Computed values

With DFT (LDA), we obtain for PtSn2Nb2S10 in P-3m1 a mean density of states in a window of roughly ±0.4 eV centred on EF of 0.277 states/eV per atom.
With PET-MAD-S 1.6+D3(BJ) (machine-learned potential), we obtain for Ba2TiSnO6 in P4/mmm a single-crystal elastic constant C44 of 113.9 GPa, a Voigt-Reuss-Hill Poisson ratio ν_VRH of 0.225, a vL (polycrystal) of 6.855 km s⁻¹, an aggregate shear-wave velocity VS of 4.082 km s⁻¹ and an elastic Debye temperature θD of 567.5 K.
With DFT-HSE06, we obtain for PbAg2GeO4 in I222 a mean atomic volume of 15 A^3/atom.
With MS0, we obtain for rhombohedral Al5N2PAs2 in R3m a mean density of states in a window of roughly ±0.2 eV centred on EF of 0.035 states/eV per atom.